DFT results

When CO2 adsorbed on GaN(0001), with NH2 on three in four of the top Ga atoms and NH3 on the rest (coverage 0.95 per nm², reacted: CH2NO2 (with NH2 from the surface, on Ga)) is calculated with r²SCAN+rVV10 (remark: not checked against measurements; the slab has an unscreened polarization field; other products may be lower), the energy of reactive adsorption from the gas phase, negative for exothermic adsorption is -0.78 eV.

When one H2 molecule in amorphous In2O3 (at one cell's lowest site, centred 2.63 Å from the nearest atom of the undisturbed glass, closest contact H to O 2.37 Å, at rest) is calculated with r²SCAN+rVV10 (remark: a learned potential made the glass; for the intact gas, which may also react with the glass), the q$_{Bader}$(molecule) is -0.02 e, the bond length r of the molecule is 0.756 Å, the largest shift in position of a host atom is 0.05 Å and the strain energy E$_{strain}$ of the host glass is 0.01 eV.

When F* on Ru(0001) with 13.8 pre-adsorbed O* per nm² (cell cross-section 1.02 nm^2) is calculated with rev-vdW-DF2, the minimum adsorbate–surface F–Ru distance is 1.96 Å.

We ran RPBE ΔSCF on r²SCAN+rVV10 geometries on a surface Pt atom (bonded to 9 Pt, and to C of the adsorbate; 0.2 Å above the adsorbate-free surface's top heavy atom) beside the adsorbed product of the step AlMe2* → AlMe* + Me* (earlier: AlMe3 monomer dissociates at its bond to Me) on bare Pt(111) (coverage 0.94 per nm²) (remark: its lab check passed, but had no case like this; one Me had left the Al atom beforehand, which the equation doesn't show; the program warned about the relaxation's electronic state; the product may have lower forms) and found that its E$_{B}$(Pt 4f7/2) (E$_{F}$ = 0, calibrated to one experimental line) is 71.33 eV and its Pt 4f7/2 chemical shift referenced to the substrate's own Pt 4f7/2 line is 0.27 eV.

We ran r²SCAN+rVV10 with HSE06 band edges on a W-for-Ge substitution in ordered GeSe$_{0.25}$S$_{0.75}$ (space group No. 2) (ordered-alloy cell, site 2i, S coordination number 3, mean interatomic distance to these S atoms 2.44 Å) and found that its highest stable charge state is 1 e and its lowest thermodynamically stable charge state is -2 e.

When an H atom (neighbours Zn at 1.70 Å (which has 4 O), Zn at 1.86 Å (4 O); nearest O at 2.69 and 2.71 Å) at an O vacancy holding one H (charge 0; as H on metal; the missing O was bonded to 1 In, 1 Ga and 2 Zn; nearest metals Zn at 2.0 Å, Zn at 2.0 Å, Ga at 2.5 Å, In at 2.6 Å and Ga at 3.3 Å) in a-InGaZnO$_{4}$ is calculated with LAK on r²SCAN geometries (remark: not checked against measurements; a learned potential made the glass; this form is never the stable one in HSE06), the ¹H Fermi contact hyperfine coupling is 6.3 MHz, the principal hyperfine parameter A$_{ii}$ of ¹H (smallest in magnitude) is 5.4 MHz, the principal ¹H hyperfine coupling constant of intermediate magnitude is 5.5 MHz and the strongest principal hyperfine coupling to the hydrogen-1 nucleus is 8.0 MHz.

When the elementary step *SiBr$_{3}$N(CH$_{3}$)$_{2}$ → *SiBr$_{2}$N(CH$_{3}$)$_{2}$ + *Br on the Si/Ti-terminated (131) facet of TiSi$_{2}$ (C54 structure, a < b < c) is calculated with r²SCAN+rVV10//rev-vdW-DF2 (remark: not checked against measurements; a bond is so stretched that an adsorbate may be little more than its pieces), the surface reaction energy ΔE, each adsorbate in its own cell is -2.32 eV.

When wurtzite GaN with Nd on 33.3% of the cation sites (stress-free, one quasi-random Ga32Nd16N48 cell, single domain) is calculated with r²SCAN (remark: the same calculation in r2SCAN+rVV10 missed its lab check), the piezoelectric strain constant d$_{33}$ is 11.3 pm/V, the piezoelectric strain constant d$_{31}$ is -6.3 pm/V, the piezoelectric strain constant d$_{15}$ is -9.6 pm/V and the thin-film piezoelectric coefficient d33,f along c, substrate-clamped is 5.28 pm/V.

When the wet-etch reaction in which aqueous NH$_{2}$O⁻ breaks the Si-Si bond of silicon modeled as a SiH(SiH$_{3}$)F-SiH$_{3}$ cluster (microsolvated by 3 extra waters, 1 mol/L etchant, associative route, not the most favorable path found) is calculated with LC-ωPBE-D3(BJ)/SMD//B3LYP-D4 (remark: this method missed its lab check; rough, as a constrained structure stands in for a saddle), the ΔG‡ at 25 °C (maximum rise in G from the reactants or any prior minimum) is 75.4 kJ mol⁻¹.

When vanadium (V, which isn't a vacancy) on Li's site in ferroelectric LiNbO3 (space group R3c) is calculated with DD-RSH-CAM (remark: the carriers may be the host's own; a charge may not be stable; a further charge may be stable; this method missed its lab check), the lowest thermodynamically stable charge state is -2 e.

When densified a-SiO$_{2}$ with one extra Ni atom (q = +2, midgap Fermi level, mean over the most stable site in each supercell) is calculated with PBEsol on r²SCAN geometries (remark: not checked against measurements; the glass is a bond-switching model), the heat of solution relative to bulk Ni is 4.55 eV and the formation energy with μ_Ni set to the energy of an isolated Ni atom is -0.91 eV.

We ran rev-vdW-DF2 on SiH2I2 adsorbed on Si-terminated tetragonal MoSi2(112) precovered with 3.6 (Cp) per nm² (1.65 nm² cell) (remark: this method missed its lab check on clean surfaces; the search may have missed a lower arrangement of the layer) and found that its chemisorption or physisorption energy (negative if bound) is -0.41 eV.

When the H-decorated V_O near the interface of Hf$_{0.5}$Zr$_{0.5}$O$_{2}$/SiO$_{2}$/Si(001) (0.1 Å into amorphous Hf$_{0.5}$Zr$_{0.5}$O$_{2}$ from interface 2, the first SiO$_{2}$/Hf$_{0.5}$Zr$_{0.5}$O$_{2}$ interface) is calculated with HISS (remark: one site in one model; the defect moves or rebonds away from this site; includes a wider rearrangement of the stack; a lower structure may be missing; the passivant doesn't stay bonded at the defect; its depth differs with its charge; not checked against measurements), the reaction energy ΔE for passivation with a reservoir of H$_{2}$ molecules (Fermi level in the middle of the silicon band gap, negative when exothermic) is 0.32 eV.

When the band of the bend of GeH bonded to three Si (2 modes per cell) at the reacting site after the step O-H* + HfCl4 → O-HfCl3* + HCl on Si$_{0.5}$Ge$_{0.5}$(100) bearing OH at the Si end and H at the Ge end of each dimer, zigzagging along the dimer row (supercell cross-section 1.2 nm²) is calculated with r²SCAN+rVV10 (remark: one random arrangement of the alloy; the product may have lower forms), the intensity-weighted band center in the harmonic approximation is 561 cm⁻¹ and the harmonic wavenumber ν̃ of the deuterated analogue (D instead of H) is 400 cm⁻¹.

When an O atom (bonded to 4 Zn; 3.44 Å from the defect) at an O vacancy (charge +2; the missing O was bonded to 1 In and 3 Zn; nearest metals Zn at 2.1 Å, Zn at 2.1 Å, In at 2.5 Å, Zn at 2.8 Å and In at 3.3 Å) in indium zinc oxide (amorphous, 1 In per 3 Zn) is calculated with r²SCAN (remark: such values missed their lab check; a learned potential made the glass), the ¹⁷O quadrupolar coupling constant C_Q is -1.71 MHz and the EFG tensor asymmetry is 0.60.

We ran optB88-vdW//rev-vdW-DF2 on CH$_{3}$C(O)$_{2}$CHCO on the (100) surface of iridium (remark: the same calculation in rev-vdW-DF2 missed its lab check) and found that its ΔE$_{form}$ with CH$_{4}$, H$_{2}$O and H$_{2}$ gases as the energy reference is 3.77 eV.